Simulation summary

Task: estimate the ωB97M-V//ωB97X-D3(BJ) result for gaseous SeI4 (name: selenium tetraiodide).
Answer: I 5p AO contribution to the excess-electron MO (rearranged anion) 97 % and root-mean-square (RMS) radius of the attached electron's orbital in the structurally rearranged anion 2.3 angstrom